crystal & symmetry & system & functional & remark & result \\
\hline
orthorhombic Cd$_{2}$SnO$_{4}$ & - & - & HSE06@PBE & - & calculated largest spacing between adjacent energy levels near the Fermi level 1.973 eV; calculated energy gap between occupied and unoccupied states 1.973 eV \\
Pb2Mg3As2O2 & I4/mmm & neutral Mg vacancy (4-fold site), 36-atom cell, from the pure elements & PBEsol & - & defect formation energy 5.3 eV \\
SiO2 & I41/amd & neutral Si vacancy, 30-atom cell & PBEsol & - & average outward breathing displacement of the defect's nearest neighbours 0.142 angstrom; maximum atomic displacement in the host lattice 0.312 angstrom \\
(10$\bar{1}$0) NaBaBi surface & P$\bar{6}$2m & 22.3 Å thick & PBE+D3(BJ) & doubtful: it includes the strain energy of another functional's geometry & specific surface energy 0.7 J/m² \\
Li4Cl3Br & R-3m & (11-20) surface, 3.7 Å film & PET-OMat-S (machine-learned potential) & - & specific surface energy 0.2 J/m² \\
(10$\bar{1}$0) ordered Ge$_{0.75}$Si$_{0.25}$ surface & P6$_{3}$mc & 10.4 Å thick hydrogen-passivated film & PBE & - & valence band maximum below the vacuum level 4.5 eV \\
(11$\bar{2}$0) CoPd surface & P$\bar{6}$m2 & 4.0 Å thick & PBEsol & - & mean nearest-neighbour (NN) spacing 2.392 angstrom; distance between the top and bottom atomic planes of the slab 2.744 angstrom; smallest interatomic separation 2.164 angstrom \\
Zr$_{2}$CN & P4/mmm & - & AM05 & - & DOS within ~0.2 eV of E$_{F}$ 0.252 states/eV per atom; mean Fermi velocity ⟨v$_{F}$⟩ 8.003 10⁵ m/s \\
Be$_{2}$YTaSi$_{2}$ & P$\bar{3}$m1 & - & PBEsol & - & lattice parameter along the a axis 3.709 angstrom; unit-cell parameter c 7.305 angstrom \\
TiWBSe & P$\bar{6}$m2 & S-for-Se substitution (S$_{Se}$) (next to 6 W), 1/8 substitution & PBEsol & - & lattice parameter along the a axis 3.294 angstrom; unit-cell parameter c 11.57 angstrom; mean distance between the dopant and its 6 nearest neighbours 2.502 angstrom; lattice volume change on a per-atom basis -0.856 % \\
WSiC$_{2}$ & R3m & - & optB88-vdW & - & DOS within ~0.4 eV of E$_{F}$ 0.404 states/eV per atom \\
ordered BiSbTe$_{2.5}$Se$_{0.5}$ & Cm & 2D sheet, 2L & LDA & doubtful & valence band maximum below the vacuum level 5.3 eV \\
LiAg & R-3m & - & PET-OMat-S (machine-learned potential) & - & G$_{VRH}$ 11.90 GPa; Hill-averaged Young's modulus 32.43 GPa; elastic tensor component C$_{11}$ 43.28 GPa; elastic tensor component C$_{12}$ 37.59 GPa; elastic tensor component C$_{44}$ 27.51 GPa; Poisson's ratio (Hill) 0.363 \\
GeSb$_{2}$Se$_{2}$Te$_{2}$ & R3m & 2D sheet, 2L & TPSS & doubtful: the gap is so narrow that the bands may be crossed or inverted & calculated band gap 0.1 eV \\
Ta2W & P4/mmm & (110) surface, 6.9 Å film & MACE-MPA-0 (machine-learned potential) & - & specific surface energy 2.7 J/m² \\
GeSi2N4 & P21/m & (010) surface, 7.4 Å film & r2SCAN & - & valence band maximum below the vacuum level 6.1 eV \\